Calculated properties

(101)-oriented α-cristobalite SiO<sub>2</sub> with 4.9 × 10¹⁴ surface F atoms/cm², C atom (bonded to 3 H and N; one of 2 alike) of intact adsorbed SiMe3(NMe2), adsorbed at an areal density of 0.61/nm² | r2SCAN ΔSCF on r2SCAN+rVV10 geometries (remark: not checked against measurements) | C 1s binding energy shift vs. C bound to 3 H and N in gas-phase DMATMS: 0.79 eV | C 1s core-level shift in the initial-state approximation, referenced to C bonded to 3 H and N in gaseous Me3SiNMe2: 1.57 eV | final-state contribution to the C 1s core-level shift relative to C bonded to 3 H and N in gas-phase SiMe3(NMe2): -0.78 eV
amorphous HfO<sub>2</sub> surface at a coverage of 6.7 OH per nm², C atom (bonded to H and 2 N) of intact adsorbed imidazole, adsorbed at an areal density of 0.84/nm² | PBEsol ΔSCF on r2SCAN+rVV10 geometries (remark: not checked against measurements; one small patch, and a learned potential made the glass) | core-level C 1s binding-energy shift (relative to C bonded to H and 2 N in gaseous imidazole): -0.85 eV
hydroxylated alpha-phase Al<sub>2</sub>O<sub>3</sub> (0001) with 15.3 × 10¹⁴ bridging OH groups per cm², C atom (in C2H6Al; bonded to 3 H and Al; C-Al 1.99 Å) of the adsorbed product of the step O-SiMe3* + Al2Me6 → O-Al2Me5* + SiMe4 (earlier: SiMe3(NMe2) binds at O-H and loses NMe2 as HNMe2), adsorbed at an areal density of 0.73/nm² | PBEsol ΔSCF on r2SCAN+rVV10 geometries (remark: not checked against measurements; the product may have lower forms) | core-level C 1s binding-energy shift (relative to C bonded to 3 H and Al in gaseous Al2Me6): -1.53 eV